Simulation summary

rev-vdW-DF2 run on W in place of one Ti atom 4.6 Å below the Si/Ti-terminated C54-TiSi2(131) surface, axes a < b < c finished: W–Ti NN distance = 3.18 angstrom